LDA run on orthorhombic Al2 Sr1 Y1 in Amm2, #38 finished: cell volume per atom = 25.8 Å³/atom
rigid-ion Morse (force field) run on Ca2Sn3O8 in C2/m, +1% uniaxial strain along [010] finished: cell volume per atom = 14.0 Å³/atom